Computed values

Compound	Space group	Case	Method	Surface formation energy [J m⁻²]
Hf4O	Cmce, No. 64	(110) slab	r²SCAN	2.10